crystal  space group  system  method  remark  result
CuGaRh2  Fm-3m, no. 225  -  LDA+SOC  -  density of states N(E) averaged over approximately EF ± 0.2 eV 0.998 states/eV per atom; average vF 3.381 10⁵ m/s
full-Heusler Co2FeSn  -  -  RPA@PBEsol  doubtful: it includes the strain energy of another functional's geometry  ΔEf -0.08 eV/atom
Al4AsO3  I4/mmm, no. 139  -  SevenNet-0 (machine-learned potential)  -  frequency of the lowest Γ-point optical mode (negative values denote imaginary frequencies) -322.5 cm^-1
S8SnZr3  C2/m, no. 12  -  r²SCAN+D3(BJ)  -  average distance from the Zr site to its 6 nearest neighbors 2.568 Å
HfPt2Se5Te  P3m1, no. 156  ε_biax = -2.4% in the (0001) plane  r²SCAN+D3(BJ)  -  frequency of the lowest Γ-point optical mode (negative values denote imaginary frequencies) 17.31 cm^-1
AgCuHgI4  I-4, no. 82  -  BEEF-vdW  -  conduction-band effective mass 0.26 m₀
AlTa2W2  I4/mmm, no. 139  lattice parameters set to Ta2W2Cu values  hybrid DFT (HSE06)  without LO-TO splitting  highest phonon wavenumber at q = 0 (without LO–TO splitting) 329 cm^-1
AlNi2Pt2  C2/m, no. 12  -  vdW-DF-C09  doubtful: it includes the strain energy of another functional's geometry  ΔEf -0.47 eV/atom
Ag4Au3CuP4  I-42m, no. 121  -  MACE-MPA-0 (machine-learned potential)  -  average volume per atom 18.0 Å³ per atom
half-Heusler BiNiSc  -  -  DFT (PBEsol)  without LO-TO splitting  highest phonon wavenumber at q = 0 (without LO–TO splitting) 224 cm^-1
As2NbP4Ta5  P1, no. 1  -  DFT (LDA)  doubtful: it includes the strain energy of another functional's geometry  ΔEf -0.88 eV/atom
K2PRbS4  I-42m, no. 121  -  DFT (PBEsol)  -  ΔEf -0.97 eV/atom
AlLi2O4Sc  I-42m, no. 121  -  DFT (PBEsol)  doubtful  hole effective mass (harmonic mean over directions) 2.865 m₀
hafnon (HfO4Si)  -  ε_biax = +2% in the (001) plane  DFT (r2SCAN)  -  calculated smallest direct gap 6.049 eV
CaGeHIn  P3m1, no. 156  -  HISS  without LO-TO splitting  highest phonon wavenumber at q = 0 (without LO–TO splitting) 1213 cm^-1
Ag5Se  P-62m, no. 189  -  WC  -  density of states N(E) averaged over approximately EF ± 0.2 eV 0.167 states/eV per atom
SrMoO4  C2/c  on the lattice of HgMoO4  DFT (PBEsol)  doubtful: two programs disagree under PBEsol  frequency of the lowest Γ-point optical mode (negative values denote imaginary frequencies) 36.17 cm^-1
LaO8ScTa2  C2, no. 5  -  DFT (PBEsol)  -  frequency of the lowest Γ-point optical mode (negative values denote imaginary frequencies) 81.98 cm^-1; ε∞ (isotropic average) 5.118; directionally averaged long-wavelength refractive index 2.262
HgMnS2  P3m1, no. 156  -  HISS  -  calculated band gap 1.55 eV
Cu4SnTe4  I-42m, no. 121  -  BEEF-vdW  -  density of states N(E) averaged over approximately EF ± 0.2 eV 0.479 states/eV per atom
MgCdO2  I-42d  -  PET-OMAD-S (machine-learned potential)  -  average volume per atom 13.9 Å³ per atom
AgAuBr6  R-3, no. 148  -  DFT (PBEsol)  -  average volume per atom 28.0 Å³ per atom
TiMnAu4  Cmmm  -  hybrid DFT (HSE06)  -  total magnetic moment per atom 0.81 Bohr magnetons per atom
AgEuFS  P4/nmm, no. 129  -  BEEF-vdW  -  average volume per atom 19.4 Å³ per atom